At the r²SCAN level, Sn on the Ge site (SnGe) in Ti2MoGe2Si4 [C222] (1/8 substitution) shows an a-axis lattice constant of 4.778 Å, a b lattice parameter of 8.318 Å, a length of lattice vector c of 6.573 Å, an average distance from the impurity site to the 10 nearest atoms of 2.758 Å and a relative variation of the volume per atom of 1.520 %. At the PET-MAD-S 1.6 (machine-learned potential) level, ZnSnPBi [Cc] shows a Voigt–Reuss–Hill shear modulus of 26.87 GPa, an E_VRH of 68.41 GPa, an ω_max(Γ) of the simulation cell of 322.2 cm-1, a Poisson's ratio (Voigt–Reuss–Hill average) of 0.273, an aggregate compressional wave velocity V_P of 3.695 km/s and a v_t (polycrystal) of 2.065 km/s. At the HSE level, Hf3Rh2PdGaAl2 [Amm2] shows a density of states N(E) averaged over approximately E_F ± 0.2 eV of 0.348 states/eV per atom. At the r²SCAN level, Ag on the Pd site (AgPd) in PdAu2Sn3 [R-3c] (1/4 substitution) shows an a-axis lattice constant of 7.399 Å, a length of lattice vector c of 16.83 Å, an average distance from the impurity site to the 8 nearest atoms of 2.878 Å and a relative variation of the volume per atom of 1.397 %. At the r²SCAN level, Sb substituting for Se in Ga2Se2Te [I41md] (1 in 12) shows an a-axis lattice constant of 7.345 Å, a length of lattice vector c of 11.02 Å, an average distance from the impurity site to the 3 nearest atoms of 2.639 Å and a relative variation of the volume per atom of 1.792 %. At the r²SCAN+rVV10 level, a Ca6ZnAl(100) slab [I4/mmm] (5.3 Å thin film) (remark: doubtful: it includes the strain energy of another functional's geometry) shows a surface formation energy of 0.6 J m-2. According to DFT-LDA, Ti3Ta3Ge4 [C2] has a density of states N(E) averaged over approximately E_F ± 0.4 eV of 0.409 states/eV per atom. At the GGA-PBEsol level, CsMgZn3As3 [Pmm2] shows an average volume per atom of 23 Å³/atom.